Simulation summary

Ra$_{2}$PtCmO$_{6}$ (Fm-3m, cubic)
functional: r2SCAN
formation enthalpy with spin-orbit coupling: -2.377 eV/atom
D(E$_{F}$) with spin-orbit interaction: 0.87 per eV per atom

Am$_{4}$CmN$_{5}$ (I4/m, tetragonal)
functional: r2SCAN
formation enthalpy with spin-orbit coupling: -1.446 eV/atom
D(E$_{F}$) with spin-orbit interaction: 1.11 per eV per atom

YCm$_{5}$N$_{6}$ (C2/m, monoclinic)
functional: r2SCAN
formation enthalpy with spin-orbit coupling: -1.635 eV/atom
D(E$_{F}$) with spin-orbit interaction: 0.10 per eV per atom

Cm$_{2}$AsS (R-3m, rhombohedral)
functional: r2SCAN
formation enthalpy with spin-orbit coupling: -1.881 eV/atom
D(E$_{F}$) with spin-orbit interaction: 0.39 per eV per atom

CmIr$_{2}$ (Fd-3m, cubic)
functional: r2SCAN
formation enthalpy with spin-orbit coupling: -0.796 eV/atom
D(E$_{F}$) with spin-orbit interaction: 0.65 per eV per atom